First-principles data

formula, symmetry, system, method, remark, result
monoclinic Sr2Ca2Mg2AsP3, "Cm, #8", shear strain of +2.25% between the [001] and [010] directions, DD-r²SCANH, -, computed smallest direct gap 2.392 eV
Mg2Cd2STe3, Cm, -, PET-MAD-S 1.6 (machine-learned potential), -, volume 31.5 Å³/atom
monoclinic MgCd2BeTe4, "Pm, #6", -, r²SCAN+D4, -, lowest optical phonon at the zone centre (negative if imaginary) 26.06 cm⁻¹; mean electronic relative permittivity 6.580; long-wavelength refractive index (mean over directions) 2.565
antiperovskite Ti3InN, -, under biaxial strain of -1% in the (001) plane, PET-OMat-S (machine-learned potential), without LO-TO splitting, highest zone-center phonon 587 cm-1